Computed values

Q: What does WC give for substitutional bromine on the selenium site (BrSe) (site 1 of 2) in BaLi2SSe3Si (Cm, #8) (1 in every 12 substituted) (remark: doubtful: it includes the strain energy of another functional's geometry)?
A: The substitution energy is 0.90 eV.

Task: estimate the PET-OMat-S (machine-learned potential) result for substitutional tantalum on the vanadium site (Ta_{V}) in CrMo2N4V (P3m1, #156) (1 in every 4 substituted).
Answer: substitution energy 0.12 eV

Q: What does SevenNet-l3i5 (machine-learned potential) give for substitutional calcium on the magnesium site (CaMg) in Ce2MgSi2 (P4/mbm, #127) (1 in every 6 substituted)?
A: The substitution energy is 0.41 eV.

Task: estimate the r2SCAN result for substitutional indium on the chromium site (InCr) in C15 Cr2Nb (Fd-3m, #227) (1 in every 16 substituted).
Answer: substitution energy 0.77 eV

Q: What does r2SCAN+rVV10 give for substitutional zinc on the silicon site (ZnSi) in pyrite-type N2Si (1 in every 16 substituted)?
A: The substitution energy is 5.63 eV.

Task: estimate the r2SCAN+D3(BJ) result for substitutional tungsten on the tantalum site (WTa) in PdS6Ta2 (C2/m, #12) (1 in every 6 substituted).
Answer: substitution energy 1.97 eV

Q: What does LDA give for substitutional nickel on the iridium site (NiIr) in IrRh7 (Fm-3m, #225) (1 in every 4 substituted) (remark: doubtful: it includes the strain energy of another functional's geometry)?
A: The substitution energy is 0.13 eV.

Q: What does GAM give for substitutional iron on the manganese site (FeMn) in Cr3GaMn2S8 (R-3m, #166) (1 in every 4 substituted) (remark: doubtful: it includes the strain energy of another functional's geometry)?
A: The substitution energy is 1.37 eV.

Q: What does r2SCAN give for substitutional germanium on the phosphorus site (GeP) (site 4 of 8) in Nb5P8Ta3 (Cm, #8) (1 in every 16 substituted)?
A: The substitution energy is 1.95 eV.

Q: What does SCAN+rVV10 give for Ga substituting for As in Ca3AsP2 (P-62m) (1 in 6) (remark: doubtful: it includes the strain energy of another functional's geometry)?
A: The substitution energy is 2.11 eV.

Q: What does HSE06 give for substitutional germanium on the silver site (GeAg) in α′-Ag3In (Pm-3m, #221) (1 in every 24 substituted) (remark: doubtful)?
A: The substitution energy is 0.64 eV.

Task: estimate the MACE-MPA-0+D3(BJ) (machine-learned potential) result for substitutional chlorine on the selenium site (ClSe) (next to 4 Zn) in CdSe2Te2Zn3 (Pmm2, #25) (1 in every 8 substituted).
Answer: substitution energy 0.07 eV

Q: What does r2SCAN give for Si substituting for Ge (4-fold site) in Ca2Cu4PtGe3 (C222) (1 in 9)?
A: The substitution energy is -0.04 eV.

Q: What does HSE06 give for substitutional tungsten on the zinc site (WZn) in TeZn (1 in every 16 substituted) (remark: doubtful: it includes the strain energy of another functional's geometry)?
A: The substitution energy is 4.91 eV.

Task: estimate the PET-OMAD-S (machine-learned potential) result for substitutional bismuth on the lead site (BiPb) (site 2 of 3) in CdPb3SnTe5 (Cm, #8) (1 in every 9 substituted).
Answer: substitution energy 0.35 eV

Task: estimate the r2SCAN+D3(BJ) result for substitutional calcium on the strontium site (CaSr) in BiLiSr (Pnma, #62) (1 in every 8 substituted).
Answer: substitution energy 0.19 eV

Task: estimate the HSE06 result for substitutional vanadium on the molybdenum site (next to 1 S, 2 Se and 3 Te) in Mo3S2SeTe3 (Cm, #8) (1 in every 15 substituted) (remark: doubtful: it includes the strain energy of another functional's geometry).
Answer: substitution energy 0.15 eV

Q: What does WC give for substitutional bismuth on the titanium site (BiTi) in AuH3Ti3 (Pm-3n, #223) (1 in every 12 substituted) (remark: doubtful: it includes the strain energy of another functional's geometry)?
A: The substitution energy is 2.71 eV.

Task: estimate the PET-MAD-S 1.6+D3(BJ) (machine-learned potential) result for Sb substituting for As (site 3 of 5) in In4Ga2PAs5 (Pmm2) (1 in 10).
Answer: substitution energy 0.59 eV

Task: estimate the r2SCAN+rVV10 result for Sn substituting for Bi (next to 6 Te) in GeBi4STe6 (P-3m1) (1 in 12).
Answer: substitution energy 0.21 eV

Task: estimate the MACE-MPA-0 (machine-learned potential) result for boron incorporated on the zinc sublattice in Ba2CuZnO4 (#123) (1/4 substitution).
Answer: substitution energy -2.76 eV

Q: What does r2SCAN give for substitutional molybdenum on the arsenic site (MoAs) in AsCu3S4 (P-43m, #215) (1 in every 4 substituted)?
A: The substitution energy is -1.49 eV.

Task: estimate the r2SCAN result for Se substituting for As in CoAsS (P213) (1 in 8).
Answer: substitution energy 0.63 eV

Q: What does N12 give for S substituting for O in Ba4In2O (P21/m) (1 in 4) (remark: doubtful: it includes the strain energy of another functional's geometry)?
A: The substitution energy is 2.28 eV.

Q: What does LDA give for substitutional zinc on the palladium site (ZnPd) (12-fold site) in GeInPd5 (P4/mmm, #123) (1 in every 20 substituted) (remark: doubtful: it includes the strain energy of another functional's geometry)?
A: The substitution energy is -0.27 eV.

Q: What does MACE-MPA-0 (machine-learned potential) give for Sb substituting for Se in Ag3NO3Se (R3c) (1 in 4)?
A: The substitution energy is -1.25 eV.

Task: estimate the HSE06 result for substitutional tin on the scandium site (SnSc) in B1 SSc (1 in every 16 substituted).
Answer: substitution energy 4.58 eV

Q: What does WC give for substitutional lead on the indium site (PbIn) in Al2CIn (P6_3/mmc, #194) (1 in every 8 substituted) (remark: doubtful: it includes the strain energy of another functional's geometry)?
A: The substitution energy is 0.33 eV.

Task: estimate the PBEsol result for Pd substituting for Ru in V5RuGe2 (P-4m2) (1 in 4).
Answer: substitution energy 0.89 eV

Q: What does MS-B86bl give for Hg substituting for In in Y5InGa2 (Fmmm) (1 in 4) (remark: doubtful: it includes the strain energy of another functional's geometry)?
A: The substitution energy is 0.03 eV.

Q: What does HSE06 give for substitutional phosphorus on the carbon site (PC) (site 1 of 4) in C4Hf5N2Zr (P3m1, #156) (1 in every 16 substituted)?
A: The substitution energy is 1.72 eV.

Task: estimate the HSE06 result for substitutional silicon on the phosphorus site (SiP) (next to 4 Al) in Al5As4In2P3 (R3m, #160) (1 in every 9 substituted) (remark: doubtful: it includes the strain energy of another functional's geometry).
Answer: substitution energy 2.75 eV